Simulation summary

1. Mo2Cr3Fe (space group R-3m), at 8 GPa: HSE06 hybrid DFT density of states within about 0.2 eV of the Fermi energy 0.696 states/eV per atom
2. Ba₃GeS₄O (space group R3m): GGA-PBEsol calculated band gap 2.5 eV; vs experiment: Ba3GeS4O (orthorhombic): band gap = 3.63 eV
3. vacancy-ordered double perovskite Rb₂TeBr₆ (space group Fm3̄m): r2SCAN meta-GGA (remark: without LO-TO splitting) highest phonon wavenumber at q = 0 (without LO–TO splitting) 193 cm^-1
4. HfTaGe (space group P4/nmm): r2SCAN meta-GGA mean atomic volume 18 Å^3/atom
5. In2GaPAs2 (space group Imm2): GGA-PBEsol (remark: without LO-TO splitting) highest phonon wavenumber at q = 0 (without LO–TO splitting) 320 cm^-1
6. AuIr₂ScB₂ (space group Cmmm): HSE06 hybrid DFT mean atomic volume 14 Å^3/atom
7. PtMo₃Nb₄ (space group Pmmm), biaxial ε_∥ = +4.5%, (001) plane: HSEsol density of states within about 0.2 eV of the Fermi energy 0.528 states/eV per atom, energy relative to the unstrained structure 69.77 meV atom⁻¹, mean in-plane stress σ_∥ (positive = tensile) 13.97 GPa
8. RhAg5 (space group P4/mmm): GGA-PBEsol E_f 0.1 eV atom⁻¹
9. InTi₂HfC (space group P4/mmm): SCAN (remark: doubtful: it includes the strain energy of another functional's geometry) E_f -0.7 eV atom⁻¹
10. VMgI₃Br (space group C2/m): PBEsol+DMFT largest screened d-shell local moment in the paramagnetic phase 3.020 μ_B, largest instantaneous d-electron local moment 3.114 μ_B
11. Zn₄CaO₅ (space group C2/m): rigid-ion Morse (force field) Voigt–Reuss–Hill shear modulus 80.92 GPa, Young's modulus (Voigt–Reuss–Hill average) 204.3 GPa, Poisson's ratio (Voigt–Reuss–Hill average) 0.263, polycrystalline longitudinal sound velocity 6.323 km s⁻¹, polycrystalline shear wave velocity 3.587 km s⁻¹, elastic-constant Debye temperature T_D 549.8 K
12. AlGa₃N₄ (space group I4̄2m), biaxial ε_∥ = +1.2%, (001) plane: r2SCAN meta-GGA lowest optical phonon frequency at Γ (imaginary shown as negative) 212.1 cm^-1, mean phonon thermal conductivity κ_ph at a temperature of 300 K 110.0 W/m·K, κ_lat ⊥ c at 300 K 111.6 W/m·K, c-axis lattice thermal conductivity at 300 K 106.9 W/m·K, directionally averaged lattice thermal conductivity at 300 K without isotope scattering 119.5 W/m·K
13. L12-ordered AgCu₃: PET-MAD-S 1.6 (machine-learned potential) (remark: without LO-TO splitting) highest phonon wavenumber at q = 0 (without LO–TO splitting) 218 cm^-1
14. Hf₂Ti₂CN₃ (space group Imm2), using the Ti₂Nb₂CN₃ cell parameters: OFR2 density of states within about 0.2 eV of the Fermi energy 0.312 states/eV per atom
15. ferroelectric NbLiO₃ (space group R3c), +1.2% [0001] uniaxial strain: r2SCAN meta-GGA cell length a 5.122 Å, unit cell dimension c 14.05 Å, density 4.614 g/cm^3, average distance from each atom to its closest neighbor 1.912 Å, minimum distance from O to its nearest neighbors 1.877 Å, maximum first-shell O–neighbour separation r_max 2.242 Å; vs experiment: unstrained NbLiO3 (R3c): a = 5.148, c = 13.863 Å (297 K), density = 4.64 g/cm³ (298 K)
16. ZnFeRuY₂ (space group Imm2): HSEsol mean atomic volume 20 Å^3/atom